BiGaTeO6 (P312), (0001)-oriented surface, atoms: as cut, against: SiC by band alignment (HSE06, as a correction to r²SCAN) -> barrier for electrons from cubic SiC by HSE06 3.87 eV, barrier for holes from cubic SiC by HSE06 -2.46 eV, limiting barrier from cubic SiC by HSE06 -2.46 eV